Computed values

| crystal | space group | case | method | remark | result |
|---|---|---|---|---|---|
| HfPtZn2 | F-43m | - | LDA | - | enthalpy of formation -0.58 eV atom⁻¹ |
| Ta2NbSi | Ama2 | - | PBEsol | - | atomic volume 16.3 Å^3/atom |
| Zr2CO | R3m | - | revTPSS | - | atomic volume 12.7 Å^3/atom |
| CuAl5 | P2/m | - | PBEsol | - | incompressibility 92 GPa |
| NSe2O | P-1 | 0.5 GPa | PET-OMat-S+D3(BJ) (machine-learned potential) | without LO-TO splitting | highest phonon wavenumber at q = 0 (without LO–TO splitting) 777 1/cm |
| BaAg2Sn3 | P6/mmm | - | HSE06 | without LO-TO splitting | highest phonon wavenumber at q = 0 (without LO–TO splitting) 157 1/cm |
| BaMgAuGa2 | Imm2 | - | HSE06 | - | DOS near E_F (about ±0.2 eV) 0.414 states/eV per atom |
| B2 iron monosilicide | - | 12 GPa | MS2 | - | atomic volume 9.9 Å^3/atom |
| LaYSn2 | Amm2 | - | SevenNet-l3i5 (machine-learned potential) | - | incompressibility 57 GPa |
| Si6GeC5 | P31m | +1.5% shear strain between [1-100] and [0001] | r²SCAN | without LO-TO splitting | highest phonon wavenumber at q = 0 (without LO–TO splitting) 814 1/cm |
| Pd3InSnBi | R3 | on the lattice of Au3InSnBi | HSE06 | without LO-TO splitting | highest phonon wavenumber at q = 0 (without LO–TO splitting) 133 1/cm |
| Zn3SiAl | P6_3mc | same cell size and shape as Zn3GaAl | r²SCAN | doubtful: the k-mesh, or the interpolation on it, may be too coarse | DOS near E_F (about ±0.2 eV) 0.265 states/eV per atom |